Computed values

PBEsol gives MgCd2STe2 in I-4m2 a length of lattice vector a of 4.431 angstrom, a c of 18.66 angstrom, a D_calc of 4.863 g/cc and an average nearest-neighbor distance ⟨dNN⟩ of 2.671 angstrom.